Simulation summary

1. NiTh3SiO5 (space group P4/nmm): r²SCAN volume 15.1 Å³ per atom
2. Bi2Ni2O5 (space group P2): r2SCAN+U+rVV10 volume 14.2 Å³ per atom